[r2SCAN+rVV10 shifted to the HSE06 gap] AcAgS₂ (P4̄2₁m): computed onset above band gap = 0.58 eV, onset of direct absorption at 10 per μm = 3.66 eV, direct absorption at 589 nm = 0.00 per μm, efficiency of an ideal solar cell 0.5 μm thick by direct absorption = 5.4 %